{"compound": "Pm-3m rubidium auride (110)/P6_3mc cadmium sulfide (11-20)", "method": "r2SCAN+rVV10", "ideal work of separation (W_sep) [J/m²]": 0.609, "shortest distance across the interface [Å]": 2.70, "interfacial dipole energy [eV]": -2.28}
{"compound": "Fm-3m NaCl(100) on Pm-3m KZnF3(100), fit 3", "method": "r2SCAN+rVV10", "ideal work of separation (W_sep) [J/m²]": 0.439, "shortest distance across the interface [Å]": 2.30, "interfacial dipole energy [eV]": -0.822}
{"compound": "GaSb/In0.5625Al0.4375As on GaSb(001)", "method": "HSE06 + spin-orbit coupling", "conduction band step from GaSb to In0.5625Al0.4375As [eV]": -0.376, "valence band step from In0.5625Al0.4375As to GaSb [eV]": 0.674, "calculated energy gap of GaSb [eV]": 0.589, "calculated energy gap of In0.5625Al0.4375As [eV]": 0.887}
{"compound": "Gd on Si(110)", "method": "DFT-r2SCAN", "γ_int [J/m²]": -2.38}
{"compound": "F-43m boron arsenide (111)A deposited on F-43m beryllium sulfide (111)B, coincidence cell 2", "method": "r2SCAN+rVV10 with HSE06 band edges", "valence band step from BeS to BAs [eV]": 2.97, "conduction band step from BeS to BAs [eV]": 0.642}
{"compound": "Immm K2PtS2 (011) deposited on Fm-3m thorium dioxide (111)", "method": "r2SCAN+rVV10 with HSE06 band edges", "valence band step from ThO2 to K2PtS2 [eV]": 2.37, "conduction band step from ThO2 to K2PtS2 [eV]": -1.26}
{"compound": "amorphous Al0.9Y0.1O1.09N0.27 on 4H-SiC", "method": "r2SCAN with hybrid band edges", "remark": "a learned potential made the glass; this method failed a lab check: barrier for electrons", "conduction band step from 4H-SiC to Al0.9Y0.1O1.09N0.27 [eV]": 0.810}
{"compound": "P4_132 Ta3Al2C (100)/P2/c indium niobate (010) interface", "method": "r2SCAN+rVV10 with HSE06 band edges", "remark": "this method failed a lab check: a barrier's change between two metals on one substrate", "n-type Schottky barrier height [eV]": 0.804, "p-type Schottky barrier height [eV]": 4.06}
{"compound": "P-4m2 AlInAs2(100) [zincblende (110)] on F-43m InP(110)", "method": "r2SCAN+rVV10", "ideal work of separation (W_sep) [J/m²]": 1.82, "shortest distance across the interface [Å]": 2.37, "interfacial dipole energy [eV]": 0.0918}
{"compound": "Fm-3m strontium oxide (100)/Fm-3m lanthanum nitride (100)", "method": "r2SCAN+rVV10", "ideal work of separation (W_sep) [J/m²]": 1.55, "shortest distance across the interface [Å]": 2.61, "interfacial dipole energy [eV]": -0.888}
{"compound": "Im-3m iron (110)/Cmc2_1 barium zinc fluoride (010) interface", "method": "r2SCAN+rVV10 with HSE06 band edges", "remark": "this method failed a lab check: a barrier's change between two metals on one substrate", "n-type Schottky barrier height [eV]": 1.28, "p-type Schottky barrier height [eV]": 5.89}
{"compound": "P6/mmm titanium diboride (0001)/Pmc2_1 AlGaN2 (010) [wurtzite (10-10)]", "method": "r2SCAN+rVV10", "shortest distance across the interface [Å]": 1.98, "interfacial dipole energy [eV]": 0.645}
{"compound": "Im-3m Cs(100) on Cmcm YGe3(010)", "method": "r2SCAN+rVV10", "ideal work of separation (W_sep) [J/m²]": 1.35, "shortest distance across the interface [Å]": 3.47, "work function difference (Cs minus YGe3) [eV]": -2.98}
{"compound": "P2/c NiWO4(120) on P63/mmc BaNiO3(10-10)", "method": "r2SCAN+rVV10", "ideal work of separation (W_sep) [J/m²]": 0.986, "shortest distance across the interface [Å]": 2.02, "interfacial dipole energy [eV]": 3.03}
{"compound": "PtSn on amorphous Al2O3", "method": "DFT-r2SCAN", "remark": "a learned potential made the glass; this method failed a lab check: effective work function on HfO₂", "metal gate effective work function [eV]": 4.51}
{"compound": "ScRbSiO4(120)", "space_group": "I-4", "method": "DFT-r2SCAN", "surface energy per unit area [J/m²]": 1.0}
{"compound": "Pbam Bi2Al4O9 (010)/I-42d copper gallium diselenide (110)", "method": "r2SCAN+rVV10", "ideal work of separation (W_sep) [J/m²]": 0.378, "shortest distance across the interface [Å]": 1.93, "interfacial dipole energy [eV]": -2.05}
{"compound": "tungsten (110) in contact with hafnium oxide (101) (tetragonal zirconia structure)", "method": "r2SCAN+rVV10", "remark": "this method failed a lab check: a work of adhesion's change between two substrates", "separation work [J/m²]": 1.86, "work of adhesion (capped at twice the metal surface energy) [J/m²]": 1.86, "equilibrium wetting angle θeq [degrees]": 122}
{"compound": "RuLaSiF", "space_group": "P4/nmm", "method": "DFT-r2SCAN", "bulk modulus B [GPa]": 113}
{"compound": "CaHfO3 (calcium hafnate)", "space_group": "R-3", "method": "a fit to the RPA's screening (on r2SCAN's bands)", "screening parameter [Å⁻¹]": 1.44}
{"compound": "PtNd2Si3", "space_group": "Fmmm", "method": "DFT-PBEsol", "volumetric mass density [g/cm^3]": 7.71, "energy above the convex hull of competing phases [meV atom⁻¹]": -55, "D(EF) [per eV per atom]": 0.49}
{"compound": "P4/nmm ZrSiS(001) on P63mc AlN(10-10)", "method": "r2SCAN+rVV10", "remark": "this method failed a lab check: work of separation", "ideal work of separation (W_sep) [J/m²]": 0.609}
{"compound": "F-43m ZnS(110) on I-42m Cu2CdSnS4(001)", "method": "r2SCAN+rVV10 with HSE06 band edges", "valence band step from Cu2CdSnS4 to ZnS [eV]": -1.62, "conduction band step from Cu2CdSnS4 to ZnS [eV]": 0.715}
{"compound": "P6_3mc aluminum nitride (0001)A deposited on Pnnm ruthenium diarsenide (010), coincidence cell 2", "method": "r2SCAN+rVV10 with HSE06 band edges", "valence band step from RuAs2 to AlN [eV]": -1.56, "conduction band step from RuAs2 to AlN [eV]": 3.09}
{"compound": "C2/m BiSe2(10-1) on P21 Te2O5(10-1)", "method": "r2SCAN+rVV10", "ideal work of separation (W_sep) [J/m²]": 0.851, "shortest distance across the interface [Å]": 1.81, "interfacial dipole energy [eV]": -0.409}
{"compound": "C2/c LSO (20-1) deposited on Pnma tin selenide (100)", "method": "r2SCAN+rVV10 with HSE06 band edges", "valence band step from SnSe to Lu2SiO5 [eV]": -2.94, "conduction band step from SnSe to Lu2SiO5 [eV]": 2.59}
{"compound": "Ga0.4375In0.5625As/In0.25Ga0.75As0.75Sb0.25 heterostructure on InP(001)", "method": "HSE06 + spin-orbit coupling", "conduction band step from Ga0.4375In0.5625As to In0.25Ga0.75As0.75Sb0.25 [eV]": 0.192, "valence band step from In0.25Ga0.75As0.75Sb0.25 to Ga0.4375In0.5625As [eV]": -0.259, "calculated energy gap of Ga0.4375In0.5625As [eV]": 0.601, "calculated energy gap of In0.25Ga0.75As0.75Sb0.25 [eV]": 0.534}
{"compound": "Cmc2_1 disilicon dinitride oxide (110)/Cmc2_1 Zn2PN3 (100)", "method": "r2SCAN+rVV10", "ideal work of separation (W_sep) [J/m²]": 2.74, "shortest distance across the interface [Å]": 1.77, "interfacial dipole energy [eV]": 1.07}
{"compound": "P4_2/mnm magnesium fluoride (110)/P3_221 silica (10-10), coincidence cell 2", "method": "r2SCAN+rVV10", "shortest distance across the interface [Å]": 1.61}
{"compound": "Fm-3m CdF2(111) on Cmc21 Si2N2O(010)", "method": "r2SCAN+rVV10", "ideal work of separation (W_sep) [J/m²]": 1.75, "shortest distance across the interface [Å]": 1.65, "interfacial dipole energy [eV]": -1.43}
{"compound": "P63mc BeO(0001)A on Pnma NdGaO3(110)", "method": "r2SCAN+rVV10", "ideal work of separation (W_sep) [J/m²]": 2.58, "shortest distance across the interface [Å]": 1.51, "interfacial dipole energy [eV]": -1.17}
{"compound": "HfIr on amorphous HfSiO4", "method": "r2SCAN with HSE06 band edges", "remark": "a learned potential made the glass; doubtful", "p-type Schottky barrier height [eV]": 4.54}